DFT results

Q: What does PET-OMAD-S (machine-learned potential) give for lanthanum niobate (LaNbO4) [P2/c, #13]?
A: The Hill shear modulus is 50.93 GPa, the VRH-averaged elastic modulus E is 132.4 GPa, the polycrystalline Poisson's ratio ν (Hill average) is 0.299, the polycrystalline longitudinal elastic wave velocity vl is 5.521 km/s, the aggregate shear-wave velocity VS is 2.954 km/s and the Debye temperature (elastic) is 407.3 K.

Q: What does PET-OMat-S (machine-learned potential) give for V4C [I41/amd, #141]?
A: The Hill shear modulus is 80.14 GPa, the VRH-averaged elastic modulus E is 214.1 GPa, the single-crystal elastic constant C11 is 388.3 GPa, the single-crystal elastic constant C12 is 140.3 GPa, the single-crystal elastic constant C13 is 130.9 GPa and the single-crystal elastic constant C33 is 379.1 GPa.

Task: estimate the MACE-MPA-0 (machine-learned potential) result for ZrHfZn4 [F-43m, #216].
Answer: Hill shear modulus 54.13 GPa, VRH-averaged elastic modulus E 137.8 GPa, single-crystal elastic constant C11 177.8 GPa, single-crystal elastic constant C12 62.81 GPa, single-crystal elastic constant C44 51.99 GPa and polycrystalline Poisson's ratio ν (Hill average) 0.273

Q: What does PBEsol give for Ga4PAsSb2 [Amm2, #38]?
A: The Hill shear modulus is 36.04 GPa, the VRH-averaged elastic modulus E is 90.35 GPa, the polycrystalline Poisson's ratio ν (Hill average) is 0.253, the theoretical Vickers hardness (Hv, empirical model) is 5.442 GPa, the polycrystalline longitudinal elastic wave velocity vl is 4.555 km/s and the aggregate shear-wave velocity VS is 2.618 km/s.

Task: estimate the r2SCAN result for Mg2TeSe [P-4m2, #115].
Answer: Hill shear modulus 15.64 GPa, VRH-averaged elastic modulus E 41.90 GPa, ω_max(Γ) of the simulation cell 308.0 cm-1, enthalpy of mixing ΔH_mix from the F-43m end members MgTe and MgSe 21.28 meV atom⁻¹, polycrystalline Poisson's ratio ν (Hill average) 0.339 and polycrystalline longitudinal elastic wave velocity vl 4.250 km/s

Task: estimate the MACE-MPA-0+D3(BJ) (machine-learned potential) result for AlPSSe3 [P1, #1].
Answer: Hill shear modulus 14.18 GPa, VRH-averaged elastic modulus E 36.28 GPa, polycrystalline Poisson's ratio ν (Hill average) 0.279, polycrystalline longitudinal elastic wave velocity vl 3.542 km/s, aggregate shear-wave velocity VS 1.960 km/s and Debye temperature (elastic) 223.8 K

Q: What does PET-MAD-S 1.6 (machine-learned potential) give for Rb2ZnGeSe4 [I-42m, #121]?
A: The Hill shear modulus is 14.85 GPa, the VRH-averaged elastic modulus E is 37.13 GPa, the single-crystal elastic constant C11 is 42.38 GPa, the single-crystal elastic constant C12 is 13.12 GPa, the single-crystal elastic constant C13 is 8.84 GPa and the single-crystal elastic constant C33 is 84.17 GPa.

Task: estimate the PBEsol result for AuPd [Pmmn].
Answer: Hill shear modulus 47.17 GPa, VRH-averaged elastic modulus E 130.7 GPa, polycrystalline Poisson's ratio ν (Hill average) 0.385, polycrystalline longitudinal elastic wave velocity vl 3.971 km/s, aggregate shear-wave velocity VS 1.716 km/s and Debye temperature (elastic) 230.4 K

Q: What does PET-OMat-S (machine-learned potential) give for NiCuBi2 [P-3m1]?
A: The Hill shear modulus is 33.24 GPa, the VRH-averaged elastic modulus E is 86.83 GPa, the single-crystal elastic constant C11 is 117.2 GPa, the single-crystal elastic constant C12 is 57.74 GPa, the single-crystal elastic constant C13 is 52.14 GPa and the single-crystal elastic constant C33 is 114.0 GPa.

Q: What does SevenNet-l3i5+D3(BJ) (machine-learned potential) give for Ba2HFCl2 [P-4m2, #115]?
A: The Hill shear modulus is 16.54 GPa, the VRH-averaged elastic modulus E is 43.51 GPa, the single-crystal elastic constant C11 is 67.06 GPa, the single-crystal elastic constant C12 is 23.65 GPa, the single-crystal elastic constant C13 is 30.16 GPa and the single-crystal elastic constant C33 is 51.61 GPa.

Q: What does PBEsol give for zinc-blende magnesium selenide (P = 1 GPa)?
A: The Hill shear modulus is 14.51 GPa, the VRH-averaged elastic modulus E is 39.83 GPa, the single-crystal elastic constant C11 is 62.53 GPa, the single-crystal elastic constant C12 is 47.01 GPa and the single-crystal elastic constant C44 is 22.02 GPa.

Task: estimate the PBEsol result for ZnGa6SnN8 [P-42m, #111].
Answer: Hill shear modulus 91.75 GPa, VRH-averaged elastic modulus E 234.5 GPa, single-crystal elastic constant C11 251.5 GPa, single-crystal elastic constant C12 142.3 GPa and single-crystal elastic constant C13 139.8 GPa

Q: What does PBEsol give for LiFeZrSnO6 [R3, #146] (remark: not the ground state)?
A: The Hill shear modulus is 58.04 GPa, the VRH-averaged elastic modulus E is 152.7 GPa, the single-crystal elastic constant C11 is 241.8 GPa, the single-crystal elastic constant C12 is 116.8 GPa, the single-crystal elastic constant C13 is 82.59 GPa and the single-crystal elastic constant C33 is 203.8 GPa.

Q: What does PBEsol give for BaSb2O6 [C2/m]?
A: The Hill shear modulus is 39.62 GPa, the VRH-averaged elastic modulus E is 102.3 GPa, the ω_max(Γ) of the simulation cell is 755.5 cm-1, the polycrystalline Poisson's ratio ν (Hill average) is 0.291, the polycrystalline longitudinal elastic wave velocity vl is 4.965 km/s and the aggregate shear-wave velocity VS is 2.697 km/s.

Q: What does MACE-MPA-0 (machine-learned potential) give for EuRhGa [P4/nmm, #129]?
A: The Hill shear modulus is 26.76 GPa, the VRH-averaged elastic modulus E is 68.47 GPa, the single-crystal elastic constant C11 is 101.4 GPa, the single-crystal elastic constant C12 is 39.72 GPa, the single-crystal elastic constant C13 is 31.40 GPa and the single-crystal elastic constant C33 is 68.69 GPa.

Q: What does PET-OMAD-S (machine-learned potential) give for Rh3Cu [P4/mmm]?
A: The Hill shear modulus is 127.8 GPa, the VRH-averaged elastic modulus E is 327.6 GPa, the single-crystal elastic constant C11 is 455.2 GPa, the single-crystal elastic constant C12 is 134.2 GPa, the single-crystal elastic constant C13 is 189.7 GPa and the single-crystal elastic constant C33 is 326.7 GPa.

Task: estimate the PBEsol result for MnGa2SO3 [P1, #1] (remark: not the ground state).
Answer: Hill shear modulus 28.73 GPa, VRH-averaged elastic modulus E 76.54 GPa, ω_max(Γ) of the simulation cell 657.8 cm-1, enthalpy of mixing ΔH_mix from the I-4 end members MnGa2S4 and MnGa2O4 6.548 meV atom⁻¹, polycrystalline Poisson's ratio ν (Hill average) 0.332 and polycrystalline longitudinal elastic wave velocity vl 5.116 km/s

Task: estimate the rVV10 result for Th3Te3H3IBr2 [Cm, #8].
Answer: Hill shear modulus 18.05 GPa, VRH-averaged elastic modulus E 45.50 GPa and polycrystalline Poisson's ratio ν (Hill average) 0.261

Task: estimate the MACE-MPA-0 (machine-learned potential) result for ScIn2YN4 [R3m].
Answer: Hill shear modulus 92.85 GPa, VRH-averaged elastic modulus E 233.6 GPa, single-crystal elastic constant C11 298.0 GPa, single-crystal elastic constant C12 98.29 GPa, single-crystal elastic constant C13 82.72 GPa and single-crystal elastic constant C33 325.6 GPa

Q: What does EAM (force field) give for MgTiPt6 [P4/mmm]?
A: The Hill shear modulus is 44.74 GPa, the VRH-averaged elastic modulus E is 125.1 GPa, the single-crystal elastic constant C11 is 245.9 GPa, the single-crystal elastic constant C12 is 188.7 GPa, the single-crystal elastic constant C13 is 182.9 GPa and the single-crystal elastic constant C33 is 237.3 GPa.

Task: estimate the MACE-MPA-0+D3(BJ) (machine-learned potential) result for InB2AlN4 [I-4, #82].
Answer: Hill shear modulus 115.1 GPa, VRH-averaged elastic modulus E 293.2 GPa, single-crystal elastic constant C11 390.9 GPa, single-crystal elastic constant C12 163.2 GPa, single-crystal elastic constant C13 173.1 GPa and single-crystal elastic constant C33 223.6 GPa

Task: estimate the SevenNet-0 (machine-learned potential) result for Mg9InGa2 [P4/mmm, #123].
Answer: Hill shear modulus 7.67 GPa, VRH-averaged elastic modulus E 21.60 GPa, single-crystal elastic constant C11 52.98 GPa, single-crystal elastic constant C12 32.78 GPa, single-crystal elastic constant C13 32.62 GPa and single-crystal elastic constant C33 51.50 GPa

Task: estimate the r²SCAN+D3(BJ) result for Sn3STe2Se3 [P1] (remark: doubtful: it relaxed to a cell whose proportions differ from the given one's by over 8%).
Answer: Hill shear modulus 17.23 GPa, VRH-averaged elastic modulus E 43.31 GPa, ω_max(Γ) of the simulation cell 279.2 cm-1 and polycrystalline Poisson's ratio ν (Hill average) 0.257

Task: estimate the PBEsol+SOC result for Mg2BN2I [C2/c].
Answer: Hill shear modulus 33.16 GPa, VRH-averaged elastic modulus E 85.77 GPa, polycrystalline Poisson's ratio ν (Hill average) 0.293, polycrystalline longitudinal elastic wave velocity vl 5.574 km/s and aggregate shear-wave velocity VS 3.015 km/s